Calculated properties

| Compound | Case | Theory | Remark | Segregation energy from a substitutional site in bulk Si (negative if bound) (most stable site) [eV] |
|---|---|---|---|---|
| B substituting for Si at the Σ9 (221)[1-10] symmetric tilt grain boundary in diamond-cubic Si | charge 0, one solute atom per 1.33 nm² | HSE06 | not checked against measurements; its zero is rough, as the thin grains aren't like the bulk; a carrier is delocalized, so it depends on the cell's size | -0.20 |